Calculated properties

Task: estimate the GGA-PBEsol result for I substituting for Br (1-fold site) in Rb2TeBr6 [I4/m] (1 in 24).
Answer: substitution energy E_sub 0.38 eV

Task: estimate the r2SCAN+D3(BJ)-ATM result for Cl incorporated on the F sublattice (Cl_F) (7-fold site) in Ag6SrF8 [No. 148] (1 out of 24) (remark: doubtful: it includes the strain energy of another functional's geometry).
Answer: substitution energy E_sub 1.18 eV

Task: estimate the HSE06 hybrid DFT result for Ta incorporated on the Y sublattice (Ta_Y) in InPd4Y2Ge3 [No. 21] (1 out of 6).
Answer: substitution energy E_sub 3.14 eV

Task: estimate the r2SCAN meta-GGA result for Al2GaIn2As5 [No. 12].
Answer: cell volume per atom 20.3 Å^3/atom

Q: What does PET-OMat-S (machine-learned potential) give for Sc2YGa2InN6 [No. 38]?
A: The E_form is -0.87 eV atom⁻¹.

Q: What does r2SCAN+rVV10 give for a neutral Na-on-K antisite defect (Na_K) in Na2KPO3S [No. 8] (32-site supercell, all Δμ = 0 relative to the elemental phases)?
A: The defect formation enthalpy ΔHf is 0.54 eV.

Task: estimate the GGA-PBEsol result for GaNiCoSc [No. 216].
Answer: DOS within ~0.4 eV of EF 0.637 states/eV per atom, electron spin polarization in an energy window around EF 3.60 % and highest spin moment of any atom 0.551 Bohr magnetons

Q: What does HSE06 hybrid DFT give for In incorporated on the Co sublattice (In_Co) in AlCoMn2 [No. 216] (1 out of 8) (remark: doubtful: the moment doesn't fit the electron count, so bands are partly filled on this k-mesh)?
A: The calculated occupied-unoccupied gap is 0.000 eV, the total spin magnetic moment of the cell is 62.75 Bohr magnetons and the highest spin moment of any atom is 3.949 Bohr magnetons.

Q: What does TM give for Zr2ScN3 (10-10) [No. 164] (t_film = 8.3 Å)?
A: The workfunction is 4.01 eV.

Q: What does GGA-PBEsol give for a neutral Zn monovacancy (V_Zn) (4-fold site) in zinc orthotitanate [No. 74] (28 atoms/cell) (remark: doubtful: the moment doesn't fit the electron count, so bands are partly filled on this k-mesh)?
A: The total spin magnetic moment of the cell is 1.162 Bohr magnetons and the highest spin moment of any atom is 0.127 Bohr magnetons.

Q: What does HISS give for a neutral Sn monovacancy (V_Sn) in SnPd2BaSb [No. 129] (30 atoms/cell)?
A: The DOS within ~0.4 eV of EF is 0.469 states/eV per atom.

Task: estimate the PBEsol+DMFT result for Ga substituting for Fe in FeZnSn2O6 [R3] (1 in 4).
Answer: largest screened d-shell local moment in the paramagnetic phase 3.870 Bohr magnetons and largest instantaneous d-electron local moment 3.889 Bohr magnetons

Q: What does DFT-LDA give for As2PS6 [No. 162] (remark: doubtful: it includes the strain energy of another functional's geometry)?
A: The mixing energy relative to AsS2 and PS2 in the P-3m1 structure is -24.93 meV/atom.

Q: What does DFT-LDA give for a neutral O interstitial in TiMoS3Se [R3m] (24-atom cell)?
A: The DOS within ~0.4 eV of EF is 0.206 states/eV per atom.

Task: estimate the GGA-PBEsol result for VZnSc2O6 [No. 1].
Answer: calculated maximum bandgap in the neighbourhood of the Fermi energy 2.105 eV and calculated occupied-unoccupied gap 0.069 eV

Task: estimate the TASK result for N substituting for S (next to 4 Cd) in MgCd4S2Se3 [Cm] (1 in 6).
Answer: calculated maximum bandgap in the neighbourhood of the Fermi energy 2.073 eV and calculated occupied-unoccupied gap 0.000 eV

Task: estimate the r2SCAN meta-GGA result for Al5P2AsSb2 [No. 44].
Answer: orientationally averaged effective hole mass (harmonic average) 0.320 m₀

Task: estimate the r2SCAN+rVV10 result for HgTl2Se2 (010) [No. 55] (t_film = 17.1 Å).
Answer: surface formation energy 0.40 J/m2

Q: What does BEEF-vdW give for Zn substituting for Cu in Pd6CuAs [C2/m] (1 in 4) (remark: doubtful: it includes the strain energy of another functional's geometry)?
A: The substitution energy E_sub is -0.66 eV.

Task: estimate the r2SCAN meta-GGA result for Br incorporated on the Cl sublattice (Br_Cl) in Ba4As2ClI [No. 10] (1 out of 4).
Answer: substitution energy E_sub 0.19 eV

Task: estimate the GGA-PBEsol result for a slab cut parallel to the (101) plane of AlCr4V (film thickness ~8 Å).
Answer: DOS within ~0.2 eV of EF 0.974 states/eV per atom and highest spin moment of any atom 0.000 Bohr magnetons

Q: What does GGA-PBEsol give for Fe6YSi6 [No. 191]?
A: The DOS within ~0.4 eV of EF is 0.791 states/eV per atom, the electron spin polarization in an energy window around EF is -48.62 % and the highest spin moment of any atom is 1.177 Bohr magnetons.

Task: estimate the r2SCAN meta-GGA result for NiCoZr4 (100) [No. 97] (t_film = 6.3 Å).
Answer: surface formation energy 1.98 J/m2

Task: estimate the r2SCAN meta-GGA result for a 2D sheet of Pt4S3Se5 (remark: doubtful).
Answer: ionization energy 5.88 eV

Q: What does HSEsol give for Zn incorporated on the Al sublattice (Zn_Al) (site 3 of 3) in Al5Sc4Ba [No. 123] (1 out of 20)?
A: The DOS within ~0.4 eV of EF is 0.446 states/eV per atom.

Task: estimate the GGA-PBEsol result for a (10-10) film of Sc3RhAl3Sn2 (about 12 Å thick (on the ordered crystal's own axes)).
Answer: DOS within ~0.2 eV of EF 0.548 states/eV per atom

Task: estimate the r2SCAN+D3(BJ) result for a 2D sheet of ReMo2WSe8 [No. 6] (N = 3 layers).
Answer: DOS within ~0.2 eV of EF 0.426 states/eV per atom

Task: estimate the HSE06 hybrid DFT result for AgH3NBr [No. 11].
Answer: shortest interatomic distance 1.017 Å

Q: What does r2SCAN meta-GGA give for Ba8Ir4AlGa3 [R3m]?
A: The D_calc is 5.815 g cm⁻³, the nearest-neighbor distance averaged over all atoms is 2.935 Å, the cell length a is 8.815 Å, the unit-cell edge length c is 26.78 Å, the average distance from Al to its 3 nearest neighbors is 2.522 Å and the average distance from Ga to its 3 nearest neighbors is 2.552 Å.

Q: What does rMS-RPBEl give for a slab cut parallel to the (11-20) plane of HfTe (film thickness ~7 Å) (remark: doubtful: the gap is so narrow that the bands may be crossed or inverted)?
A: The calculated band gap is 0.11 eV.

Task: estimate the r2SCAN+D3(BJ) result for a 2D sheet of SnHf2S4Se2 [No. 8] (N = 2 layers) (remark: doubtful).
Answer: ionization energy 6.35 eV

Q: What does MS1 give for the (010) surface of ScTi2N2 [Immm] (4.1 Å film)?
A: The DOS within ~0.2 eV of EF is 0.707 states/eV per atom.